DFT results

Within r2SCAN+rVV10, GeS₂Sb₂Te₂ (space group R3m) (remark: doubtful) is found to have a me* of 0.23 m0.
A (110) film of AlCo (about 8 Å thick, with Ge for the outermost Al) was studied in DFT (PBE), where its electronic density of states near the Fermi level (within about 0.2 eV) equals 0.621 states/eV per atom.
Within r2SCAN meta-GGA, InGa2AsP2 (space group Cc) is found to have a harmonic average of the effective mass of holes over crystal directions of 0.191 m0 and an E_mix (ref. Ga₃AsP₂ and In₃AsP₂, both Cc) of 17.64 meV per atom.
Within DFT (PBEsol), the B₃N₂P(11-20) surface (space group P3m1) (4.1 Å film) is found to have a work function φ of 5.28 eV.
Within rSCAN, the (110) surface of WMoSi4 (space group Cmme) (5.9 Å film) (remark: doubtful: it includes the strain energy of another functional's geometry) is found to have a surface energy σ of 2.43 J m⁻².
A Bi dopant on a Sb site in GeSb₂Te₄ (space group R-3m) (1 in 8) was studied in PET-OMAD-S (machine-learned potential), where its ΔE_sub equals -0.04 eV.
Fe substituting for Mn in rutile MnF2 (space group P42/mnm) (1 in 8) was studied in HSE06 hybrid DFT (remark: doubtful), where its calculated largest gap near EF equals 3.594 eV. As measured, undoped MnF2 (rutile, P42/mnm) has a band gap of 9.0 eV.
Ge3C (space group P3m1) was studied in DFT-LDA, where its volume equals 16.6 A^3/atom.